Ba2BiN (Cmcm, #63) was studied in r2SCAN with spin-orbit coupling, where its Eg (r2SCAN+SOC) equals 0.00 eV and its non-trivial energy gap calculated with r2SCAN equals 0.00 eV.
LiCo2AlO4 (Pmn21) was studied in r2SCAN+U, where its V/N equals 11.0 Å³ per atom.
Within r2SCAN+rVV10, YIrC (P4/mmm, #123) is found to have a magnetic moment per atom of 0.00 μ_B/atom.
Within hybrid DFT (HSE06), Cs3Tl(TeO3)2 (Cm, #8) is found to have a magnetic moment per atom of 0.00 μ_B/atom.